Computed values

[r²SCAN+rVV10] methylated amorphous SiO2 (a model of SiOCH), with 2.8 Si-CH3 and 1.4 OH per nm², reaction O-H* + Ru(EtCp)2 → O-Ru(EtCp)* + EtCpH (Ru(EtCp)2 = bis(ethylcyclopentadienyl)ruthenium) at a full inhibitor layer of butylphosphonic acid (bound by BuPO3H2 + OH* → PC4H10O3* + H2O; 0.7 per nm²), 1.45 nm² cell (remark: not checked against measurements; one patch of a glass that a learned potential made; the slab may have a lower form): transition-state energy (relative to the separated reactants) = 1.76 eV, activation barrier (from the adsorbed state) = 2.66 eV, shift of the transition-state energy by the inhibitor (inhibited less uninhibited surface, each at its best site) = 0.57 eV, reaction energy (from the separated reactants to the adsorbed products) = 0.92 eV, reaction energy (from the separated reactants to the separated products) = 2.40 eV